Computed values

Calculations on K₄InI₅ in R3̄m with r²SCAN+rVV10 yield a field gradient Vzz (In) of 0.105 ×10²¹ V/m², a field gradient's asymmetry (In) of 0.00, a quadrupole coupling size (In) of 1.97 MHz and a highest NQR line (In) of 0.328 MHz.
Calculations on Au₂SnAs in R3̄m with r2SCAN yield a mean Bader basin volume (Au) of 23.1 Å³, a mean Bader basin volume (Sn) of 20.0 Å³ and a mean Bader basin volume (As) of 18.5 Å³.
Calculations on BPSe₄ in I4̄ with r2SCAN yield a formation energy of -0.14 eV/atom.
Calculations on K₂HgZnAs₂ in P6̄m2 with r²SCAN+rVV10 yield a calculated band gap with spin-orbit coupling of 0.00 eV.
With r2SCAN, we obtain for SrEuAg₂Te₂F₂ in P4mm a sizes of spin moments (with spin-orbit coupling, Eu) of 6.75 μB and a net spin moment (with spin-orbit coupling) of 6.98 μB per formula unit.
With r2SCAN, we obtain for Ni₂GeSi in P2₁/m an elastic constant (C46) of 3.1 GPa.
With r2SCAN, we obtain for SrRhC₂ in Amm2 a unscreened plasma energy of free electrons of 3.37 eV, a least unscreened plasma energy over polarisations of 0.30 eV, a lowest plasmon of 1.11 eV, an interband onset of 1.26 eV, a width of clear window above plasmon of 0.15 eV and a sunlight absorbed by an opaque piece of 58 %.
Calculations on Sr₃In₁₁ in Immm with r2SCAN yield an elastic constant (C11) of 56.2 GPa, an elastic constant (C12) of 36.2 GPa, an elastic constant (C13) of 31.9 GPa, an elastic constant (C22) of 53.5 GPa, an elastic constant (C23) of 30.8 GPa and an elastic constant (C33) of 53.3 GPa.
Calculations on CsHg₂Br₄ in P1 with r²SCAN+rVV10 yield an electrons per atom (filled shells, Cs 5p) of 6.0, a band centre from the valence band top (filled shells, Cs 5p) of -7.19 eV, an electrons per atom (filled shells, Hg 5d) of 10, a band centre from the valence band top (filled shells, Hg 5d) of -5.69 eV, an electrons per atom (filled shells, Br 4p) of 5.6 and a band centre from the valence band top (filled shells, Br 4p) of -1.57 eV.
Calculations on AgMn₂InSe₄ in I4̄2m with r²SCAN+rVV10 yield a mean electron effective mass of 0.26 m_e.
With r²SCAN+U, we obtain for Sc2VO5 in Pna21 a formation energy of -3.37 eV/atom.
With r2SCAN, we obtain for LaPt₂Zn₄ in P4₂/mnm a states at the Fermi level per eV per atom of its element (La 5d) of 0.92, a states at the Fermi level per eV per atom of its element (La 4f) of 0.088, a states at the Fermi level per eV per atom of its element (Pt 5d) of 0.16 and a states at the Fermi level per eV per atom of its element (Zn 3d) of 0.008.
With r2SCAN, we obtain for La₃Ni₄Si₂ in C2/m a width of hyperbolic range of 0.00 eV and a mean interband ε2 from 800 to 2500 nm of 37.
Calculations on BaAcPuO₆ in P3̄1c with r²SCAN shifted to the HSE06 gap yield a refractive index at long wavelengths of 2.06, an electronic permittivity of 4.25, a refractive index at 589 nm of 2.15, a birefringence at long wavelengths of 0.156, a birefringence at 589 nm of 0.176 and a Abbe number of 14.
With r²SCAN+U+rVV10, we obtain for alpha-vanadyl sulfate a field gradient Vzz (V) of 5.07 ×10²¹ V/m², a field gradient's asymmetry (V) of 0.00, a quadrupole coupling size (V) of 6.38 MHz, a highest NQR line (V) of 1.37 MHz, a field gradient Vzz (S) of 2.02 ×10²¹ V/m² and a field gradient's asymmetry (S) of 0.00.
Calculations on ScMgSi in I4/mmm with r2SCAN yield a mean Bader charge (Sc) of 1.51 e, a mean Bader charge (Mg) of 1.46 e and a mean Bader charge (Si) of -2.64 e.
With r²SCAN + spin-orbit coupling, we obtain for CaBi₂O₄ in R3̄m a r2SCAN gap with the coupling of 2.57 eV.
With r2SCAN, we obtain for NaCuO in I4/mmm a mean electron effective mass of 0.73 m_e.
With r2SCAN, we obtain for Na₂PaUO₆ in P2₁/c a magnetisation of 0.082 T.
Calculations on rubidium tetracyanoplatinate (Rb₂Pt(CN)₄) in Imma with r2SCAN yield an energy above hull of 0.0 meV/atom, a cohesive energy of 5.43 eV/atom, a density of 3.36 g/cm³ and a formation energy with spin-orbit coupling of -0.267 eV/atom.
With r2SCAN, we obtain for TiNb₁₁ in Cmmm an interband ε2 (0.5 eV) of 99, an interband ε2 (0.75 eV) of 28, an interband ε2 (1 eV) of 18, an interband ε2 (1.25 eV) of 16, an interband ε2 (1.5 eV) of 15 and an interband ε2 (2 eV) of 16.
With HSE06, we obtain for C₁₃H₁₁NO₄ in P1̄ a calculated least direct gap of 2.99 eV and a calculated band gap with spin-orbit coupling of 2.94 eV.
With r²SCAN shifted to the HSE06 gap, we obtain for Na₂PuS₃ in C2/m a refractive index at long wavelengths of 2.39, an electronic permittivity of 5.72, a refractive index at 589 nm of 2.87, a birefringence at long wavelengths of 0.305, a birefringence at 589 nm of 0.877 and an onset of direct absorption at 1 per μm of 1.80 eV.
With r2SCAN, we obtain for SrLaY2Ru in P4/mmm a mean Bader basin volume (Sr) of 27.7 Å³, a mean Bader basin volume (La) of 33.8 Å³, a mean Bader basin volume (Y) of 32.9 Å³ and a mean Bader basin volume (Ru) of 46.0 Å³.